Formula; Case; Functional; Remark; Removal energy (at the easiest site found, with any ligands taken from the surface) [eV]
clean RuAl(110) surface; removal of one surface atom as Ru(g), 1.00 nm² cell; r2SCAN+rVV10; "not checked against measurements; an upper bound; r2SCAN+rVV10's magnetism here may be an artefact"; 7.37
initially bare NiO(100), after replacing 5.8 O per nm² by 2 Cl each; removal of one surface atom as NiCl2(g), 1.38 nm² cell; r2SCAN+rVV10; "not checked against measurements; a rebuilt layer, which a real surface needn't reach; an upper bound"; 2.51
clean Ag(111) surface after uptake of 1.2 I atoms/nm²; removal of one surface atom as AgI(g), 0.86 nm² cell; rev-vdW-DF2//r2SCAN+rVV10; "not checked against measurements; an upper bound"; 3.37
initially bare Ir(111), after adsorbing 15.7 S per nm²; removal of one surface atom as Ir(g), 0.76 nm² cell; RPBE//r2SCAN+rVV10; "not checked against measurements; a rebuilt layer, which a real surface needn't reach; an upper bound"; 6.50
initially bare bixbyite Y2O3(111), after adsorbing 4.6 HCl per nm²; removal of one surface atom as YCl3(g), 1.94 nm² cell; rev-vdW-DF2//r2SCAN+rVV10; "not checked against measurements; a rebuilt layer, which a real surface needn't reach; an upper bound"; 6.17
initially bare Ru(10-10), after adsorbing 26.2 O per nm²; removal of one surface atom as RuO4(g), 0.92 nm² cell; RPBE//r2SCAN+rVV10; "not checked against measurements; a rebuilt layer, which a real surface needn't reach; an upper bound; its electronic state is in doubt; r2SCAN+rVV10's magnetism here may be an artefact"; 3.04
initially clean NiSi(010) (Pnma setting, b the shortest axis) after adsorption of 3.5 F/nm²; removal of one surface atom as NiF2(g), 1.13 nm² cell; r2SCAN+rVV10; "not checked against measurements; an upper bound; the starting surface has a lower form"; 6.83
surface obtained by adsorbing 7.8 HF per nm² on the bare (101) face of anatase TiO₂; removal of one surface atom as TiF4(g), 1.16 nm² cell; rev-vdW-DF2//r2SCAN+rVV10; "not checked against measurements; a rebuilt layer, which a real surface needn't reach; an upper bound"; 3.05
initially bare Si0.5Ge0.5(100), with buckled dimers (p(2×2)), after adsorbing 6.5 HF per nm²; removal of one surface atom as SiF4(g), 1.23 nm² cell; r2SCAN+rVV10; "not checked against measurements; a rebuilt layer, which a real surface needn't reach; an upper bound; one random arrangement of the alloy"; 1.65
H-terminated Si(110) (one H per top Si atom) with 2.4 H per nm² replaced by F; removal of one surface atom as SiF2(g), 1.25 nm² cell; r2SCAN+rVV10; "not checked against measurements; an upper bound"; 4.74
initially bare Mo(110), after adsorbing 21.5 F per nm²; removal of one surface atom as MoF6(g), 0.84 nm² cell; RPBE//r2SCAN+rVV10; "not checked against measurements; a rebuilt layer, which a real surface needn't reach; an upper bound"; -0.52
clean Al(110) surface after uptake of 1.1 S atoms/nm²; removal of one surface atom as Al(g), 0.90 nm² cell; RPBE//r2SCAN+rVV10; "not checked against measurements; an upper bound"; 3.50
AlN(10-10), with one F on each top Al and one H on each top N, after adsorbing 2.2 HF per nm²; removal of one surface atom as NH3(g), 0.93 nm² cell; r2SCAN+rVV10; "not checked against measurements; a rebuilt layer, which a real surface needn't reach; an upper bound"; 1.15
restructured, fluorinated β-Ga₂O₃(010) surface bearing terminal and bridging fluorine, after uptake of 0.7 HF molecules per nm²; removal of one surface atom as GaF3(g), 1.37 nm² cell; HSE06//r2SCAN+rVV10; "not checked against measurements; a rebuilt layer, which a real surface needn't reach; an upper bound"; 3.16
initially clean (101̄0) facet of wurtzite-phase ZnO with HBr adsorbed to an areal density of 1.5 × 10¹⁴ cm⁻²; removal of one surface atom as H2O(g), 1.34 nm² cell; RPBE//r2SCAN+rVV10; "not checked against measurements; an upper bound"; 2.85
4H-SiC(0001), with one H on each top Si atom, after adsorbing 12.2 O per nm²; removal of one surface atom as SiO(g), 0.98 nm² cell; r2SCAN+rVV10; "not checked against measurements; a rebuilt layer, which a real surface needn't reach; an upper bound; on the hexagonally stacked one of this polytype's two terraces"; 11.40
clean W(110) surface after uptake of 1.2 Cl atoms/nm²; removal of one surface atom as W(g), 0.85 nm² cell; RPBE//r2SCAN+rVV10; "not checked against measurements; an upper bound"; 9.03
hydroxylated m-HfO₂(001) (7.6 bridging OH nm⁻²) after exchange of 5.7 OH nm⁻² for Cl; removal of one surface atom as HfCl4(g), 1.05 nm² cell; RPBE//r2SCAN+rVV10; "not checked against measurements; an upper bound"; 0.76
initially bare Ge(100), with buckled dimers (p(2×2)), after adsorbing 0.8 HF per nm²; removal of one surface atom as GeF(g), 1.28 nm² cell; HSE06//r2SCAN+rVV10; "not checked against measurements; an upper bound"; 4.45
(101̄0)-oriented β-Si₃N₄ with HF adsorbed on its bare surface to an areal density of 4.5 nm⁻²; removal of one surface atom as NH3(g), 1.32 nm² cell; rev-vdW-DF2//r2SCAN+rVV10; "not checked against measurements; a rebuilt layer, which a real surface needn't reach; an upper bound"; 6.47
initially bare Cu(110), after adsorbing 5.6 I per nm²; removal of one surface atom as CuI2(g), 0.72 nm² cell; r2SCAN+rVV10; "not checked against measurements; an upper bound"; 5.46
amorphous SiO₂ with OH (rearranged, 5.5 HF adsorbed per nm²); removal of one surface atom as H2O(g), 1.45 nm² cell; rev-vdW-DF2//r2SCAN+rVV10; "not checked against measurements; a rebuilt layer, which a real surface needn't reach; an upper bound; one patch of a glass that a learned potential made"; 0.59
rearranged form of bare C54-TiSi2(001), after adsorbing 3.8 Cl per nm²; removal of one surface atom as TiCl(g), 1.57 nm² cell; RPBE//r2SCAN+rVV10; "not checked against measurements; a rebuilt layer, which a real surface needn't reach; an upper bound"; 5.15
initially clean α-Al₂O₃(0001) surface after adsorption of 7.3 HCl molecules per nm²; removal of one surface atom as H2O(g), 1.37 nm² cell; RPBE//r2SCAN+rVV10; "not checked against measurements; a rebuilt layer, which a real surface needn't reach; an upper bound"; 1.57